Crystal & Symmetry & Case & Theory & Result \\
\hline
ordered Mg0.5Zn0.5O & P3m1 & Mn incorporated on the Zn sublattice (site 3 of 3), 11.1% Mn substitution & GGA-PBEsol & a 3.268 Å; length of lattice vector c 15.43 Å; average distance from the impurity site to the 4 nearest atoms 2.029 Å; relative change in volume per atom 0.515 % \\
ordered FeSn0.5Ge0.5 & P-6m2 & - & GGA-PBEsol & a 5.057 Å; length of lattice vector c 8.362 Å; density ρ 8.152 g cm⁻³; mean nearest-neighbor separation 2.488 Å; mean bond length at the Ge site for 6-fold coordination 2.523 Å \\
ordered Al0.5Ga0.5N & P-4m2 & - & r²SCAN & a 3.138 Å; length of lattice vector c 8.851 Å; density ρ 4.753 g cm⁻³; mean nearest-neighbor separation 1.912 Å; shortest interatomic distance d_min 1.893 Å \\
CsLaNF & R3m & S incorporated on the N sublattice, 1 out of 7 & GGA-PBE & a 3.920 Å; length of lattice vector c 21.69 Å; average distance from the impurity site to the 3 nearest atoms 2.892 Å; relative change in volume per atom 4.207 % \\